Computed values

## Cu2 Ge1 Hg1 S3 Se1 in Cm, monoclinic
HSE06 hybrid DFT results
theoretical E_g^dir: 1.02 eV
density: 5.70 g/cc
energy relative to competing phases: 12 meV/atom

## Ag1 In1 Te4 Zn2 in I-42m, tetragonal
HSE06 hybrid DFT results
theoretical E_g^dir: 1.47 eV
theoretical band gap including spin-orbit coupling: 1.19 eV

## Al2 Ca1 P2 in R-3m, rhombohedral
HSE06 hybrid DFT results
theoretical E_g^dir: 2.38 eV
density: 2.43 g/cc
energy relative to competing phases: 22 meV/atom

## O8 Sr3 Ta2 in C2/c, monoclinic
HSE06 hybrid DFT results
theoretical E_g^dir: 5.67 eV
density: 6.28 g/cc
energy relative to competing phases: 48 meV/atom

## S2 Si3 Te1 in P3m1, trigonal
HSE06 hybrid DFT results
theoretical E_g^dir: 0.19 eV

## Ag1 Mo1 O6 P1 in P2_1/c, monoclinic
HSE06 hybrid DFT results
theoretical E_g^dir: 3.36 eV

## Bi1 Ga1 S3 in Ama2, orthorhombic
HSE06 hybrid DFT results
theoretical E_g^dir: 2.51 eV

## ordered Bi2Se0.5S2.5 in C2/m, monoclinic
HSE06 hybrid DFT results
theoretical E_g^dir: 1.05 eV
theoretical band gap including spin-orbit coupling: 0.44 eV

## In1 K3 P2 in Ibam, orthorhombic
HSE06 hybrid DFT results
theoretical E_g^dir: 1.56 eV
theoretical band gap including spin-orbit coupling: 1.54 eV

## Gd4Mo4O11 in Pbam
HSE06 hybrid DFT results
theoretical E_g^dir: 0.75 eV
theoretical band gap including spin-orbit coupling: 0.74 eV

## lithium zinc germanate in Pc, monoclinic
HSE06 hybrid DFT results
theoretical E_g^dir: 5.08 eV
theoretical band gap including spin-orbit coupling: 5.08 eV

## Ag1 Au1 S3 Te1 in P2_1/c, monoclinic
HSE06 hybrid DFT results
theoretical E_g^dir: 1.70 eV
theoretical band gap including spin-orbit coupling: 1.66 eV